DFT results

crystal & space group & functional & single-crystal elastic constant C44 [GPa] & isotropic Poisson ratio (VRH) \\
\hline
Ta3Al5 & P4/mmm & PET-OMat-S (machine-learned potential) & 85.18 & 0.297 \\